ordered Sn0.125Ge0.125Si0.75O2 in C2 by BLYP (remark: doubtful: it includes the strain energy of another functional's geometry) → excess enthalpy over a mechanical mixture of C2 GeSi3O8 and C2 SnSi3O8 -0.971 meV/atom